DFT results

We ran PBE on diniobium carbide in #164 and found that its density of states within about 0.2 eV of the Fermi level is 0.446 states/eV per atom.
We ran PBE+U on EuGa₂Al₂O₇ in #15 and found that its net magnetic moment is 0.6 μB/atom.